DFT results

AlAuLu (F4̄3m) | PBEsol | density of states within about 0.2 eV of the Fermi level: 1.204 states/eV per atom | mean Fermi velocity: 2.474 10⁵ m/s
TaVN2 (P-6m2), +1% biaxial strain in the (0001) plane | LDA | density of states within about 0.2 eV of the Fermi level: 0.128 states/eV per atom
Sn₂Cu₂AuAg₃ (Amm2), at 5 gigapascals | PBEsol | density of states within about 0.2 eV of the Fermi level: 0.261 states/eV per atom
AlGaSb₂ (Cm), +2% biaxial (001) strain at constant perpendicular cell length | AM05 | density of states within about 0.2 eV of the Fermi level: 0.397 states/eV per atom | energy relative to the unstrained cell: 8.129 meV/atom | mean in-plane stress, positive in tension: 2.557 GPa
Bi₂Zn₄Na (R3̄m) | PBEsol | density of states within about 0.2 eV of the Fermi level: 0.285 states/eV per atom
Ti (Im-3m) | PBE+SOC | density of states within about 0.2 eV of the Fermi level: 2.320 states/eV per atom | mean Fermi velocity: 2.932 10⁵ m/s
Mn₂LaKO₆ (P4/mmm), ferromagnetic order | PBE (remark: doubtful) | density of states within about 0.2 eV of the Fermi level: 0.135 states/eV per atom | spin polarisation near the Fermi level: 99.61 %
EuGe2-type CaSi₂ | PBEsol | density of states within about 0.2 eV of the Fermi level: 0.203 states/eV per atom | mean Fermi velocity: 6.557 10⁵ m/s
IrPdNi2Ge4 (Pm) | LDA (remark: doubtful: the average over energy may be far from the value at the Fermi level itself, and can even change the other way) | density of states within about 0.2 eV of the Fermi level: 0.328 states/eV per atom
MoPbSe₄ (P3m1) | rev-vdW-DF2 | density of states within about 0.2 eV of the Fermi level: 0.710 states/eV per atom
Ti2VMoN2 (Imm2) | PBEsol | density of states within about 0.2 eV of the Fermi level: 0.744 states/eV per atom
HfTi₄CN₄ (R3m), -1% [112̄0] uniaxial strain | PBE | density of states within about 0.2 eV of the Fermi level: 0.385 states/eV per atom | energy relative to the unstrained cell: 1.398 meV/atom | uniaxial stress, positive in tension: -4.364 GPa
TaNbAsBi (Imm2), at 7.5 GPa | PBE | density of states within about 0.2 eV of the Fermi level: 0.259 states/eV per atom | mean Fermi velocity: 4.132 10⁵ m/s
Cu3Au-type Ir₃Ta | rSCAN | density of states within about 0.2 eV of the Fermi level: 0.322 states/eV per atom | mean Fermi velocity: 6.546 10⁵ m/s
Ba2MnCrO6 (P4/mmm) | PBE+U | density of states within about 0.2 eV of the Fermi level: 0.510 states/eV per atom | spin polarisation near the Fermi level: 92.60 % | largest spin moment on one atom: 3.481 μB
MoFeCa₂Sb₄ (P4̄m2), at 6 gigapascals | r2SCAN | density of states within about 0.2 eV of the Fermi level: 0.444 states/eV per atom | spin polarisation near the Fermi level: -3.46 % | largest spin moment on one atom: 2.682 μB
Ru₂LaKO₆ (I4̄2m), +1.5% biaxial (001) strain at constant perpendicular cell length | r2SCAN | density of states within about 0.2 eV of the Fermi level: 0.299 states/eV per atom | spin polarisation near the Fermi level: -89.45 % | largest spin moment on one atom: 1.408 μB | energy relative to the unstrained cell: 6.646 meV/atom | mean in-plane stress, positive in tension: 5.956 GPa
Ge₂V₂Te₅ (P3̄m1), same cell size and shape as Ge₂Sb₂Te₅ | LDA (remark: doubtful) | density of states within about 0.2 eV of the Fermi level: 0.676 states/eV per atom
TiSrI₂ (P3̄m1) | LDA | density of states within about 0.2 eV of the Fermi level: 0.853 states/eV per atom | mean Fermi velocity: 2.230 10⁵ m/s
ErS (F4̄3m), (001) biaxial strain, ε = -0.75% | PBE | density of states within about 0.2 eV of the Fermi level: 3.734 states/eV per atom | mean Fermi velocity: 0.464 10⁵ m/s | spin polarisation near the Fermi level: -83.24 % | largest spin moment on one atom: 2.325 μB | energy relative to the unstrained cell: 0.387 meV/atom | mean in-plane stress, positive in tension: -0.249 GPa
RuBi₂PbO₆ (Pmm2), at 4 gigapascals | PBEsol | density of states within about 0.2 eV of the Fermi level: 0.312 states/eV per atom
VNbO4 (P-4m2) | PBEsol | density of states within about 0.2 eV of the Fermi level: 0.328 states/eV per atom | spin polarisation near the Fermi level: 84.05 % | largest spin moment on one atom: 1.701 μB
CdSi2 (R-3m) | PBEsol | density of states within about 0.2 eV of the Fermi level: 0.275 states/eV per atom | mean Fermi velocity: 11.46 10⁵ m/s
SnTaS₃Se (P3m1), same cell size and shape as VSnS₃Se | PBE+D3(BJ) | density of states within about 0.2 eV of the Fermi level: 0.344 states/eV per atom
Ru₂TaTi (Fm3̄m) | LDA (remark: doubtful) | density of states within about 0.2 eV of the Fermi level: 0.899 states/eV per atom
Ga₂In₃AsSb₄ (R3m), (0001) biaxial strain, ε = -0.8% | PBEsol | density of states within about 0.2 eV of the Fermi level: 0.071 states/eV per atom | energy relative to the unstrained cell: 1.236 meV/atom | mean in-plane stress, positive in tension: -0.766 GPa
TiCo (Pm3̄m), same cell size and shape as CoAl | r2SCAN | density of states within about 0.2 eV of the Fermi level: 0.598 states/eV per atom | mean Fermi velocity: 4.711 10⁵ m/s | spin polarisation near the Fermi level: 67.76 %
HgZnSe₂ (P6̄m2) | PBE+D3(BJ) (remark: doubtful) | density of states within about 0.2 eV of the Fermi level: 0.241 states/eV per atom
AgAuCa₂ (Fm3̄m) | LDA | density of states within about 0.2 eV of the Fermi level: 0.644 states/eV per atom | mean Fermi velocity: 6.661 10⁵ m/s
Ga2SeTe2, sheet | r2SCAN | density of states within about 0.2 eV of the Fermi level: 0.346 states/eV per atom
GaReBe₄ (F4̄3m) | LDA | density of states within about 0.2 eV of the Fermi level: 0.544 states/eV per atom
GaCuO₂ (I4mm), at 8 gigapascals | PBE+D3(BJ) | density of states within about 0.2 eV of the Fermi level: 0.286 states/eV per atom | mean Fermi velocity: 5.381 10⁵ m/s